{"compound": "Sr₃S₂Se", "space_group": "No. 164", "method": "PET-MAD-S 1.6 (machine-learned potential)", "elastic stiffness coefficient c44 [GPa]": 39.70, "Voigt-Reuss-Hill Poisson ratio ν_VRH": 0.232, "polycrystalline P-wave velocity [km/s]": 4.889, "transverse wave speed cT in a polycrystalline solid [km/s]": 2.890, "Debye temperature from elastic constants [K]": 311.4}
{"compound": "RaAlO6I", "space_group": "P312", "method": "PET-MAD-S 1.6 (machine-learned potential)", "elastic stiffness coefficient c44 [GPa]": 46.44, "Voigt-Reuss-Hill Poisson ratio ν_VRH": 0.270, "polycrystalline P-wave velocity [km/s]": 5.219, "transverse wave speed cT in a polycrystalline solid [km/s]": 2.928, "Debye temperature from elastic constants [K]": 394.6}